According to r2SCAN meta-GGA, the (015) surface of TaW4 in C2/m has a WF of 4.77 eV.

At the r²SCAN+rVV10 level, 4H-CdBr2(0001) [4H polytype]/orthorhombic CsS(101), coincidence cell 2 shows a work of interfacial separation of 0.146 J/m^2, a shortest film–substrate distance of 3.58 Å and an interface dipole barrier of 1.09 eV.

According to r2SCAN meta-GGA, Ti6Ga3N2 in P63/mcm has a compression modulus of 141 GPa.

According to r²SCAN+rVV10, cubic cadmium selenide (110)/cubic bismuth stannate (110) has a work of interfacial separation of 0.507 J/m^2, a shortest film–substrate distance of 2.36 Å and an interface dipole barrier of 0.202 eV.

At the r²SCAN+U level, LaCuO3 in R-3c shows a magnetic moment per atom of 0.00 μB/atom.

At the HSE06 with spin–orbit coupling level, the Zn0.5625Cd0.4375Se/Zn0.3125Mg0.6875S0.3125Se0.6875 heterojunction, coherently strained to (001)-oriented Zn0.75Cd0.25Se shows a band offset CBM(Zn0.3125Mg0.6875S0.3125Se0.6875) − CBM(Zn0.5625Cd0.4375Se) of 0.728 eV, a band offset VBM(Zn0.5625Cd0.4375Se) − VBM(Zn0.3125Mg0.6875S0.3125Se0.6875) of 0.722 eV, a calculated band gap Eg of Zn0.5625Cd0.4375Se of 1.79 eV and a calculated band gap Eg of Zn0.3125Mg0.6875S0.3125Se0.6875 of 3.24 eV.

At the r²SCAN+rVV10 level, Pnma YF3(101) on R-3m KLuS2(0001) shows a work of interfacial separation of 0.317 J/m^2, a shortest film–substrate distance of 2.62 Å and an interface dipole barrier of 1.30 eV.

At the r²SCAN+rVV10 level, cubic titanium nitride (100)/cubic cesium fluoride (100), coincidence cell 2 shows a shortest film–substrate distance of 2.13 Å and an interface dipole barrier of 2.74 eV.